{"compound": "Nb2Cr2CN", "space_group": "P4mm", "system": "(110) surface, 6.4 Å film", "method": "PBEsol", "surface formation energy [J/m2]": 2.19}
{"compound": "B33 ZrNi", "system": "(001) surface plane, 4.1-Å-thick slab", "method": "MACE-MPA-0 (machine-learned potential)", "surface formation energy [J/m2]": 1.77}
{"compound": "CoAuSe₄", "space_group": "P2₁/c", "system": "(010) surface plane, 9.0-Å-thick slab", "method": "r2SCAN", "remark": "doubtful: it includes the strain energy of another functional's geometry", "surface formation energy [J/m2]": 0.41}
{"compound": "ZnSnO3", "space_group": "C2/m", "system": "(001) surface, 22.9 Å film", "method": "WC", "remark": "doubtful: it includes the strain energy of another functional's geometry", "surface formation energy [J/m2]": 0.96}